Simulation summary

Crystal; Symmetry; Case; Functional; Remark; Result
(0001)-oriented NaZr3Te6 surface; P-3m1; -; r2SCAN; -; surface energy γ 0.06 J m-2
Ca3TlN; Pm-3m; -; time-dependent r2SCAN; -; position of the main maximum of −Im(1/ε) in TD-DFT 12.4 eV
Sr2Ti2As2OF2; I4/mmm; -; Meep, on r2SCAN with the gap of HSE06; -; "wire-grid PER at 365 nm 19.8 dB; wire-grid polarizer transmittance at 365 nm 69 %"
NbVO4; C2/m; -; r2SCAN+U; -; atomic volume 12.8 A^3/atom
Cu2S; P43212; -; r2SCAN, on the structure from B3LYP, of the electrons alone, at long wavelengths; -; "n_r2SCAN 3.371; Δn (r2SCAN) 0.076"
Sc3Ti5N8; R-3m; -; PBEsol; -; "elastic shear modulus 193 GPa; modulus of elasticity 467 GPa"
1T-IrTe2; -; -; Meep, on r2SCAN+D4; -; "wire-grid PER at 365 nm 26.1 dB; wire-grid polarizer transmittance at 365 nm 66 %"
YPdZn; P-62m; (20-21) surface; r2SCAN; -; surface energy γ 1.24 J m-2
Li3YIn4; R-3m; -; r2SCAN; -; "elastic shear modulus 12 GPa; modulus of elasticity 34 GPa"
(123)-oriented Cu2BeSnTe4 surface; I-4; -; r2SCAN+rVV10; may be polar; surface energy γ 0.56 J m-2
CuPt-ordered Ga0.5Al0.5As; -; -; HSEsol; -; atomic volume 22.4 A^3/atom
GeO; P212121; -; HSE06; -; "electronic part of the relative permittivity (ε_el) 5.75; wavenumber of the lowest optical phonon at the Γ point 38 1/cm; highest Γ-point phonon frequency including LO–TO splitting 668 1/cm"